Compound & Symmetry & System & Functional & Energy to give off solid Sb by the RPA [eV per Sb atom] \\
\hline
TaSb2 & C2/m & reaction: release_Sb & the RPA on a reaction (on r2SCAN's orbitals) & 0.28 \\
half-Heusler YPtSb & - & - & the RPA on a reaction (on r2SCAN's orbitals) & 1.22 \\